Calculated properties

With hybrid DFT (HSE06), we obtain for Mg on Si's site next to P on Si's site in 4H-SiC in P63mc (4H polytype, charge +1, spin 1, on the quasi-cubic site of Si and the quasi-cubic site of Si, about C1 symmetry, nucleus: C with 3 Si at 1.83 to 1.84 Å and 1 Mg at 2.10 Å, 3.42 Å from the atom with the most spin) an A_iso(¹³C) of 14.1 MHz, a dipolar part of the ¹³C hyperfine interaction, (A∥ − A_iso)/2 of 9.80 MHz, a net unpaired spin inside the atomic Voronoi polyhedron of 0.205 electrons, an integrated s spin density inside the atomic PAW sphere of 0.008 electrons and a PAW-sphere p spin population of the atom of 0.115 electrons.
Calculations on Ni on C's site in C in Fd-3m (charge -1, spin 3/2, about Td symmetry, nucleus: C with 4 C at 1.50 to 1.55 Å, 2.56 Å from the atom with the most spin, mean of 12 alike) with hybrid DFT (HSE06) yield an A_iso(¹³C) of -1.58 MHz, a dipolar part of the ¹³C hyperfine interaction, (A∥ − A_iso)/2 of 0.85 MHz, a net unpaired spin inside the atomic Voronoi polyhedron of 0.009 electrons, an integrated s spin density inside the atomic PAW sphere of -0.001 electrons and a PAW-sphere p spin population of the atom of -0.003 electrons.